First-principles data

| Crystal | Space group | Functional | 4d orbital population per Ag atom (occupied states) | Occupied Ag 4d band center relative to the valence band maximum [eV] | 5s orbital population per Sn atom (occupied states) | Occupied Sn 5s band center relative to the valence band maximum [eV] | 5p orbital population per Sn atom (occupied states) | Occupied Sn 5p band center relative to the valence band maximum [eV] |
|---|---|---|---|---|---|---|---|---|
| AgSnF5 | C2/c, no. 15 | r²SCAN | 9.9 | -0.63 | 0.5 | -8.27 | 0.6 | -5.79 |